* rutile SnO₂, complex formed by substitutional In on the Sn site and substitutional N on the O site: HSE06 (remark: shallow levels aren't counted) lowest stable charge state q_min -1 e
* α-Al2O3 [R-3c], C on Al's site next to C on O's site: HSE06 (remark: a level of C_Al–C_O may be missing; shallow levels aren't counted) lowest stable charge state q_min -3 e
* sinoite (Si₂N₂O), complex formed by substitutional Al on the Si site and an O antisite on the N site: HSE06 (remark: the host may rearrange around Al_Si–O_N(-2); shallow levels aren't counted) lowest stable charge state q_min -2 e
* α-quartz SiO2 [P3221], Hf on Si's site next to interstitial Na: HSE06 (remark: the host may rearrange around Hf_Si–Na_i(-1); shallow levels aren't counted) lowest stable charge state q_min -1 e